Calculated properties

With transition-state theory on r²SCAN+rVV10, we obtain for MoO2Cl2 adsorbed on a full inhibitor layer of aniline (bound by aniline → C6H6N* + H*; 1.7 per nm²), less one molecule per cell, on bare amorphous HfO2 surface (cell footprint 1.19 nm², gas pressure set to 10 Pa) (remark: not checked against measurements; one patch of a glass that a learned potential made; the reference layer relaxed to a lower form; with estimated vibrations) a log10 of the equilibrium fractional coverage by the intact molecule, ignoring reactions (400 °C) of 0.0.